Computed values

WC gives Ir7Ag (P4/mmm, tetragonal) (-1.5% biaxial strain in the (110) plane, other dimensions held) a mean density of states in a window of roughly ±0.2 eV centred on E_F of 0.837 states/eV per atom.
r²SCAN predicts that C3GeSi6 (R3m) has a mean density of states in a window of roughly ±0.2 eV centred on E_F of 0.144 states/eV per atom.